DFT results

Task: estimate the r2SCAN+rVV10 result for Sr2Ca3Bi4 (P21/c).
Answer: EFG tensor eigenvalue V_zz for Sr 4.14 ×10²¹ V/m², strontium electric field gradient (EFG) asymmetry parameter 0.85, magnitude of the Sr quadrupole coupling constant 30.5 MHz and max. NQR freq. (Sr) 4.77 MHz

Task: estimate the r2SCAN+rVV10 result for BaBS3 (P1).
Answer: bulk modulus divided by modulus of rigidity 2.36, longitudinal sound velocity v_L 3.84 km/s, transverse wave speed c_T 2.00 km/s, mean sound speed 2.24 km/s, θ_Debye 228 K and minimum lattice contribution to the thermal conductivity 0.51 W m-1 K-1